DFT results

MgZnO2 (Pmc21) with Al on 12.5% of the Zn sites (2.6×10²¹ cm⁻³) (ordered alloy, periodic array of neutral dopants, at the undoped r2SCAN lattice, no spin-orbit coupling) was studied in HSE06 on r²SCAN geometries (remark: not checked against measurements), where its number of delocalised electrons contributed per dopant equals 1 and its calculated intrinsic band gap of the host material equals 3.845 eV.